First-principles data

Task: estimate the GGA-PBE result for Li3TlTe3 (Pm-3m) (+1% biaxial strain in the (111) plane).
Answer: lattice constant a 6.039 Å, density 4.586 g/cm³, mean distance to the nearest neighbour 3.019 Å, shortest distance from Tl to its first shell of neighbours 3.019 Å, longest distance from Tl to its first shell of neighbours 3.019 Å and strain normal to the (111) plane -1.342 %